First-principles data

Compound  Symmetry  Case  Theory  Remark  Average in-plane stress (tensile positive) [GPa]
Au3Ag3Sn2  Amm2, #38  -3.6% biaxial strain parallel to (001), zero out-of-plane strain  DFT-PBE  -  -8.358
CoCuSn2  P-3m1  -0.8% biaxial strain in the (11-20) plane  DFT-PBEsol  doubtful  -1.333
rhombohedral RbGeI3  R3m  -1.5% biaxial strain in the (10-10) plane  rSCAN  -  -0.282
WMo3Te8  Pmm2, #25  +1.6% (010) biaxial strain  rev-vdW-DF2  -  2.286
Ge3Si3N8  Pm  -1.2% biaxial strain in the (100) plane  DFT-PBE  -  -4.846
scheelite-type HfGeO4  -  +3% biaxial strain parallel to (001), zero out-of-plane strain  DFT-PBEsol  -  16.03
BaSnGe3O9  P-6c2  +3.6% biaxial strain in the (10-10) plane, other dimensions held  DFT-PBEsol  -  7.260
Pb5Ge11  P3m1  +3% biaxial strain in the (0001) plane, other dimensions held  DFT-r2SCAN  -  3.082
CuNi4GaSe8  F-43m, #216  -0.75% (110) biaxial strain  DFT-PBEsol  doubtful  -1.077
Hg2Zn3SeTe4  Imm2, #44  -3% (001) biaxial strain  DFT-PBE  -  -1.662
Pb2SeTe  Pm, #6  -3% (010) biaxial strain  DFT-PBE  -  -2.575
tetragonal perovskite PbTiO3  -  +0.5% (001) biaxial strain  SCAN  doubtful: it relaxed to a cell whose proportions differ from the given one's by over 8%  0.699
AuAgTe4  P2/c, #13  -3% (100) biaxial strain  DFT-PBEsol  -  -2.038
spinel Si3N4  -  +2.4% (001) biaxial strain  DFT-PBEsol  -  12.77
SnSi3O8  C2, #5  -2.4% (001) biaxial strain  MACE-MPA-0 (machine-learned potential)  -  -0.809
WMo3O12  Pm  -2.4% biaxial strain in the (001) plane  rVV10  -  -6.530
NaFeO2  C2/m, #12  -1% (001) biaxial strain  DFT-PBEsol  doubtful  -3.047
ZnSnO3  R32, #155  +2.4% biaxial strain parallel to (0001), zero out-of-plane strain  DFT-PBE  -  8.166
GeSiO4  I-4, #82  -2% (001) biaxial strain  rigid-ion Morse (force field)  -  -1.746
Cd4SbB3O10  Cm  -3% biaxial strain in the (010) plane, other dimensions held  DFT-PBE  -  -6.960
TaSbO5  P2/m, #10  +0.8% (001) biaxial strain  AM05  -  1.978
NbVO5  Cm, #8  +2.4% biaxial strain parallel to (010), zero out-of-plane strain  DFT-PBEsol  doubtful  5.369
ZnCdO2  Cm, #8  +2% (010) biaxial strain  DFT-PBE  -  2.886
PtCuSn2  Pnnm, #58  +3% (001) biaxial strain  DFT-PBE  doubtful  3.276
HfGe2Si3N8  C2, #5  -3% (001) biaxial strain  DFT-r2SCAN  -  -13.75
Pb3Sn3S5Se  Cm, #8  -4.5% biaxial strain parallel to (001), zero out-of-plane strain  PET-OMat-S (machine-learned potential)  -  -6.844
Cs2Sn2Br3I3  Pmmm, #47  +0.75% (001) biaxial strain  DFT (LDA)  -  0.384
Cd2TiSnO6  R3, #146  +2% (0001) biaxial strain  DFT-PBEsol  -  5.967
Au4InBi  R3, #146  -4.5% (0001) biaxial strain  DFT-r2SCAN  -  -6.892
KLaSn2O6  P4/mmm, #123  +1.5% biaxial strain parallel to (001), zero out-of-plane strain  DFT-PBE  -  4.568
NiCuAl2  P4/mmm, #123  +2.4% (001) biaxial strain  DFT-PBEsol  doubtful  3.056
Ta3NbN4O4  Cm  -2% biaxial strain in the (100) plane  DFT-r2SCAN  -  -7.024